compound  space group  functional  RPA formation energy of the compound per Zn atom [eV]
YZn2  Imma, no. 74  derived from the RPA on formation and cohesion (on PBEsol's orbitals)  -0.66